{"compound": "Ti2NiP", "space_group": "P21/m", "method": "r²SCAN", "wavelength of the reflectance dip [nm]": 620, "reflectance at the dip [%]": 48}
{"compound": "Mg2ZnIn", "space_group": "I4/mmm", "method": "r²SCAN", "wavelength of the reflectance dip [nm]": 720, "reflectance at the dip [%]": 72}
{"compound": "LaHf2Ir2", "space_group": "I4/mmm", "method": "r²SCAN", "wavelength of the reflectance dip [nm]": 420, "reflectance at the dip [%]": 42}
{"compound": "Y4Sn2N", "space_group": "I4/mmm", "method": "r²SCAN", "wavelength of the reflectance dip [nm]": 430, "reflectance at the dip [%]": 33}
{"compound": "Sc3Rh2In", "space_group": "P4/mmm", "method": "r²SCAN", "wavelength of the reflectance dip [nm]": 390, "reflectance at the dip [%]": 36}
{"compound": "NiCuZn6", "space_group": "I4/mmm", "method": "r²SCAN", "wavelength of the reflectance dip [nm]": 670, "reflectance at the dip [%]": 55}
{"compound": "LaYZn2Ge2", "space_group": "P63/mmc", "method": "r²SCAN", "wavelength of the reflectance dip [nm]": 480, "reflectance at the dip [%]": 44}
{"compound": "ScRuIrGa", "space_group": "Pmmm", "method": "r²SCAN", "wavelength of the reflectance dip [nm]": 720, "reflectance at the dip [%]": 41}
{"compound": "Zr6RhSn2", "space_group": "P-62m", "method": "r²SCAN", "wavelength of the reflectance dip [nm]": 390, "reflectance at the dip [%]": 42}
{"compound": "Ru3Rh", "space_group": "Pmmn", "method": "r²SCAN", "wavelength of the reflectance dip [nm]": 720, "reflectance at the dip [%]": 69}
{"compound": "Mg5Ag6Sn", "space_group": "Cmmm", "method": "r²SCAN", "wavelength of the reflectance dip [nm]": 580, "reflectance at the dip [%]": 68}
{"compound": "ScMg2Au", "space_group": "F-43m", "method": "r²SCAN", "wavelength of the reflectance dip [nm]": 470, "reflectance at the dip [%]": 35}
{"compound": "Ru2PdAl3", "space_group": "P4/mmm", "method": "r²SCAN", "wavelength of the reflectance dip [nm]": 640, "reflectance at the dip [%]": 36}
{"compound": "Mg4NbPd5", "space_group": "P4/mmm", "method": "r²SCAN", "wavelength of the reflectance dip [nm]": 700, "reflectance at the dip [%]": 64}
{"compound": "ScCu2Ga2", "space_group": "P4/nmm", "method": "r²SCAN", "wavelength of the reflectance dip [nm]": 520, "reflectance at the dip [%]": 44}
{"compound": "Ti3Ni2Cu3", "space_group": "P-62m", "method": "r²SCAN", "wavelength of the reflectance dip [nm]": 480, "reflectance at the dip [%]": 51}
{"compound": "TiMo6", "space_group": "R-3m", "method": "r²SCAN", "wavelength of the reflectance dip [nm]": 410, "reflectance at the dip [%]": 55}
{"compound": "Y5PdAu4", "space_group": "P4/mmm", "method": "r²SCAN", "wavelength of the reflectance dip [nm]": 400, "reflectance at the dip [%]": 27}
{"compound": "Y3Ru2Ag", "space_group": "P4/mmm", "method": "r²SCAN", "wavelength of the reflectance dip [nm]": 410, "reflectance at the dip [%]": 38}
{"compound": "La2Au4GeSi3", "space_group": "P-4m2", "method": "r²SCAN", "wavelength of the reflectance dip [nm]": 740, "reflectance at the dip [%]": 46}
{"compound": "WTeS", "space_group": "F-43m", "method": "r²SCAN", "wavelength of the reflectance dip [nm]": 660, "reflectance at the dip [%]": 23}
{"compound": "Mg3PtIn3Ge2", "space_group": "P-62m", "method": "r²SCAN", "wavelength of the reflectance dip [nm]": 530, "reflectance at the dip [%]": 59}
{"compound": "Ni3Pb2S2", "space_group": "R-3m", "method": "r²SCAN", "wavelength of the reflectance dip [nm]": 670, "reflectance at the dip [%]": 47}
{"compound": "TiFeCoGe", "space_group": "F-43m", "method": "r²SCAN", "wavelength of the reflectance dip [nm]": 660, "reflectance at the dip [%]": 46}